DFT results

With r2SCAN, we obtain for the B$_2$CS (110) surface (I-42d) (thickness t = 7.3 Å) an E$_{vac}$ − E$_{CBM}$ of 4.2 eV. With rev-vdW-DF2, we obtain for an atomically thin sheet of P (P-3m1) (layer number N = 1) an E$_{vac}$ − E$_{CBM}$ of 4.4 eV. Calculations on the CmCl$_3$ (10-10) surface (P6$_3$/m) (thickness t = 19.1 Å) with HSE06 yield an E$_{vac}$ − E$_{CBM}$ of 3.2 eV. Calculations on the (11-20) surface of SrAuP (P-6m2) (8.5 Å film) with MS1 yield an E$_{vac}$ − E$_{CBM}$ of 3.0 eV.